hexagonal ordered Sn0.5Ge0.5 (P63mc), uniaxial strain ε = +1.2% along [0001] | PW91 | cell volume per atom 30 Å^3/atom
tetragonal Cu3Ni2 (I4/mmm), uniaxial strain ε = +2% along [110] | DFT-PBEsol | cell volume per atom 11 Å^3/atom